Simulation summary

[r2SCAN+rVV10] Fm-3m Ir(110) on Im-3m W(110): interface separation energy = 6.19 J/m^2, shortest interatomic distance across the interface = 2.53 angstrom, ΔΦ (Ir relative to W) = 0.02 eV
[r2SCAN+rVV10 with HSE06 band edges] I41/amd NbBO4(100) on P63/mmc CuScO2(10-10): valence-band offset (NbBO₄ minus CuScO₂) = -1.40 eV, conduction-band offset (NbBO₄ minus CuScO₂) = -0.75 eV
[HSE06 + SOC] In₀.₇₅Al₀.₂₅As₀.₁₂₅Sb₀.₈₇₅–InSb heterointerface, strained to InSb (001): conduction-band offset (InSb minus In₀.₇₅Al₀.₂₅As₀.₁₂₅Sb₀.₈₇₅) = -0.085 eV, valence-band offset (In₀.₇₅Al₀.₂₅As₀.₁₂₅Sb₀.₈₇₅ minus InSb) = -0.050 eV, calculated Eg(In₀.₇₅Al₀.₂₅As₀.₁₂₅Sb₀.₈₇₅) = 0.212 eV, calculated Eg(InSb) = 0.077 eV
[r2SCAN with HSE06 band edges] amorphous HfO₂–largely disordered CaMg interface (remark: a learned potential made the glass; doubtful): p-type Schottky barrier = 4.752 eV
[r2SCAN+rVV10 with HSE06 band edges] F-43m BAs(110) on P21/c Ca3WO6(10-1): valence-band offset (BAs minus Ca₃WO₆) = 4.11 eV, conduction-band offset (BAs minus Ca₃WO₆) = 1.25 eV
[HSE06] lanthanum impurity on the Ti site at the C49 TiSi₂(021)/Si(110) interface, 2D concentration of 1.19×10¹⁴ atoms per cm² (remark: the contact is strongly strained; an idealized interface; the same calculation in r2SCAN failed its lab check): E_interface − E_bulk(C49-TiSi₂) of the dopant = -3.26 eV
[r2SCAN+rVV10 with HSE06 band edges] MgSe (100) deposited on AlO₂H (100): valence-band offset (MgSe minus AlO₂H) = 2.70 eV, conduction-band offset (MgSe minus AlO₂H) = -2.61 eV
[dielectric-dependent hybrid r2SCAN] Si (space group Fd3̄m): calculated electronic band gap = 1.14 eV [measured: Si (diamond, Fd-3m): band gap = 1.14 eV (298 K)]
[a dielectric-dependent hybrid + SOC] LaAlₓLu₁₋ₓO₃ (x = 0.5)–SrₓPb₁₋ₓSnO₃ (x = 0.5) heterointerface, strained to LaAl₀.₅Lu₀.₅O₃ (001) (remark: this method failed a lab check: barrier for electrons): conduction-band offset (Sr₀.₅Pb₀.₅SnO₃ minus LaAl₀.₅Lu₀.₅O₃) = -2.762 eV
[HSE06] Ge in place of Si at the interface of C49-TiSi2(021) on Si(110), 1.19×10¹⁴ per cm² (remark: an idealized interface; the same calculation in r2SCAN failed its lab check): n-type SBH modulation by the interfacial dopant, relative to the undoped contact = -0.01 eV
[r2SCAN with HSE06 band edges] amorphous HfSiO₄–largely disordered Ca₃Mo interface, with 7 O/nm² at the interface (remark: a learned potential made the glass; doubtful): p-type Schottky barrier = 5.181 eV
[r2SCAN+rVV10] Cr (110)/1L-GeSe contact (remark: the sheet didn't stay whole): unrelaxed work of separation W_sep = 4.405 J/m^2, out-of-plane spacing between the 2D layer and the electrode = 1.984 angstrom, work function Φ of the contact = 4.945 eV, change in E_vac after adding the 2D layer = -0.455 eV